Task: estimate the GGA-PBE result for the (10-10) surface of wurtzite GaP (P63mc) (13.2 Å film).
Answer: electron affinity χ 3.9 eV
Experiment gives GaP (F-43m) an electron affinity of 4 eV (300 K).

Q: What does GGA-PBE give for Va_Zn× in orthorhombic ordered Mg0.5Zn0.5O (#31) (in-plane biaxial strain of +2%, (001) orientation (parent hexagonal {0001}), 32-atom simulation cell)?
A: The total spin magnetic moment of the cell is 2 μB and the maximum local spin moment is 0.365 μB.